Simulation summary

| compound | symmetry | method | V/N [Å3/atom] |
|---|---|---|---|
| Ti2Mo2AgCu3 | P4mm | SG4 | 14.3 |